DFT results

FeCo6Pt (C2/m); r²SCAN; bulk resistivity times mean free path along the axis where the product is largest 9.18 ×10⁻¹⁶ Ω m²; spin polarization of the current 57 %
LaPd7Cu5 (Imm2); r²SCAN; bulk resistivity times mean free path along the axis where the product is largest 23.4 ×10⁻¹⁶ Ω m²
TaVRh (Amm2); r²SCAN; bulk resistivity times mean free path along the axis where the product is largest 19.9 ×10⁻¹⁶ Ω m²
CaSn5 (Immm); r²SCAN; bulk resistivity times mean free path along the axis where the product is largest 22.9 ×10⁻¹⁶ Ω m²